First-principles data

compound & case & theory & F–Sn nearest-neighbour bond length for charge +1 [angstrom] & off-center distance of the F dopant, charge state +1 [angstrom] \\
\hline
cassiterite (tin dioxide) & F atom occupying an O lattice site & HSE06 & 2.20 & 0.02 \\